DFT results

Compound & Space group & System & Theory & Remark & Result \\
\hline
Nb₅VNi₂ & P4̄m2 & - & SOGGA & - & mean density of states in a window of roughly ±0.4 eV centred on EF 1.180 states/eV per atom; energy relative to the composition-weighted average of V₃Ni and Nb₃Ni in their Pm3̄n forms 27.10 meV/atom \\
TaMo3Se2S4Te2 & Cm & - & r2SCAN+D3(BJ) & - & mean density of states in a window of roughly ±0.4 eV centred on EF 0.288 states/eV per atom; energy relative to the composition-weighted average of TaMo₃Se₆Te₂ and TaMo₃S₆Te₂ in their Cm forms -7.591 meV/atom \\
Zr₃NiSi₃ & C2/m & substitutional Ge on the Si site (next to 1 Ni, 1 Si and 7 Zr), 8.33% Ge & DFT-HSE06 & - & mean density of states in a window of roughly ±0.4 eV centred on EF 0.349 states/eV per atom \\
L12 TaRh₃ & - & substitutional Fe on the Ta site, 1 in 8 & DFT-PBEsol & - & mean density of states in a window of roughly ±0.4 eV centred on EF 0.681 states/eV per atom; degree of spin polarisation around EF 6.13 %; cell spin magnetic moment 3.784 μ_B; maximum local spin moment 3.193 μ_B \\
HfTi₄N₅ & I4/mmm & substitutional Zr on the Hf site, 1 in 5 & DFT-r2SCAN & - & mean density of states in a window of roughly ±0.4 eV centred on EF 0.412 states/eV per atom \\
Ta₂NbW₂Mo & I4mm & - & DFT-r2SCAN & - & mean density of states in a window of roughly ±0.4 eV centred on EF 0.738 states/eV per atom; energy relative to the composition-weighted average of Ta₃W₂Mo and Nb₃W₂Mo in their P4/mmm forms -0.418 meV/atom \\
VPt₈ & I4/mmm & substitutional Ge on the Pt site (next to 10 Pt and 2 V), 1 in 24 & HISS & - & mean density of states in a window of roughly ±0.4 eV centred on EF 0.642 states/eV per atom \\
Ba₂SnBi₂ & P4/mbm & - & DFT-PBEsol & - & mean density of states in a window of roughly ±0.4 eV centred on EF 0.487 states/eV per atom \\
Rh3NiAl4 & P4/mmm & - & DFT-r2SCAN & - & mean density of states in a window of roughly ±0.4 eV centred on EF 0.346 states/eV per atom \\
CaPtAuAl₂ & P4/nmm & neutral Ca-site vacancy, 30-atom cell & optB88-vdW & - & mean density of states in a window of roughly ±0.4 eV centred on EF 0.497 states/eV per atom \\
MgYPd₅As₂ & P4/mmm & - & DFT (LDA) & - & mean density of states in a window of roughly ±0.4 eV centred on EF 0.337 states/eV per atom \\
PdPt₃Si₄ & Pm & - & DFT (LDA) & - & mean density of states in a window of roughly ±0.4 eV centred on EF 0.261 states/eV per atom \\
Au4Ag3Al & P4/mmm & neutral Ag vacancy (site 1 of 2), 32-atom cell & DFT-PBEsol & - & mean density of states in a window of roughly ±0.4 eV centred on EF 0.284 states/eV per atom \\
Mo₃Ir & Pm3̄n & substitutional Ti on the Mo site, 1 in 24 & DFT-r2SCAN & - & mean density of states in a window of roughly ±0.4 eV centred on EF 1.016 states/eV per atom \\
TiCo2Ga & Fm-3m & Sc substituting for Ti, 1 in 8 & vdW-DF2 & - & mean density of states in a window of roughly ±0.4 eV centred on EF 0.572 states/eV per atom; degree of spin polarisation around EF 43.24 %; cell spin magnetic moment 6.934 μ_B; maximum local spin moment 0.521 μ_B \\
Y₃Al₄Ge₂ & P31m & - & r2SCAN+D3(BJ)-ATM & - & mean density of states in a window of roughly ±0.4 eV centred on EF 0.382 states/eV per atom \\
RuO₂ & Pa3̄ & substitutional Bi on the Ru site, 12.5% Bi & DFT-HSE06 & - & mean density of states in a window of roughly ±0.4 eV centred on EF 0.301 states/eV per atom \\
Ti6FeIn2 & P-62m & neutral Ti vacancy (13-fold site), 27-atom cell & TM & - & mean density of states in a window of roughly ±0.4 eV centred on EF 1.145 states/eV per atom \\
Al₅N₄P & Imm2 & - & DFT-PBEsol & - & mean density of states in a window of roughly ±0.4 eV centred on EF 0.076 states/eV per atom \\
BaSrMg12Zn8 & P-6m2 & - & DFT (LDA) & doubtful & mean density of states in a window of roughly ±0.4 eV centred on EF 0.390 states/eV per atom \\
YHf₂Ni₉ & C2/m & - & DFT-HSE06 & - & mean density of states in a window of roughly ±0.4 eV centred on EF 0.572 states/eV per atom \\
Pt2Se3Te & C2/m & Sb substituting for Pt (next to 5 Se and 1 Te), 1 in 12 & rVV10 & - & mean density of states in a window of roughly ±0.4 eV centred on EF 0.338 states/eV per atom \\
WAlO₄ & Cmmm & substitutional Si on the O site (next to 1 Al and 2 W), 12.5% Si & DFT-PBEsol & doubtful: the average over energy may be far from the value at the Fermi level itself, and can even change the other way & mean density of states in a window of roughly ±0.4 eV centred on EF 0.279 states/eV per atom \\
TaNbCo₃Al₃ & P4mm & - & SOGGA & - & mean density of states in a window of roughly ±0.4 eV centred on EF 0.901 states/eV per atom; degree of spin polarisation around EF 0.91 %; maximum local spin moment 0.388 μ_B \\
HfCuGaAl & Pmmm & neutral Cu-on-Al antisite defect, 32-atom cell & DFT-r2SCAN & - & mean density of states in a window of roughly ±0.4 eV centred on EF 0.365 states/eV per atom \\
HfB12 & Fm-3m & - & DFT-r2SCAN & - & mean density of states in a window of roughly ±0.4 eV centred on EF 0.097 states/eV per atom \\
Ti3MoSi4 & Pm & neutral Ti-on-Mo antisite, 32-atom cell & DFT-PBEsol & - & mean density of states in a window of roughly ±0.4 eV centred on EF 0.539 states/eV per atom \\
Pt₂BiSe₃ & R3̄m & - & OFR2 & - & mean density of states in a window of roughly ±0.4 eV centred on EF 0.447 states/eV per atom \\
CaAgF₄ & I4/mcm & - & DFT-PBEsol & - & mean density of states in a window of roughly ±0.4 eV centred on EF 0.437 states/eV per atom \\
YCu₂Zn₃ & P6/mmm & substitutional Sc on the Y site, 1 in 6 & DFT-PBEsol & - & mean density of states in a window of roughly ±0.4 eV centred on EF 0.460 states/eV per atom \\
YPtSi2 & P21/m & - & DFT-HSE06 & - & mean density of states in a window of roughly ±0.4 eV centred on EF 0.271 states/eV per atom \\
Pd₃NiZn₂ & Cmmm & - & DFT-r2SCAN & - & mean density of states in a window of roughly ±0.4 eV centred on EF 0.530 states/eV per atom; degree of spin polarisation around EF -51.65 %; maximum local spin moment 0.764 μ_B \\